1. Ti2WAl [P4/mmm]: r²SCAN incompressibility 153 GPa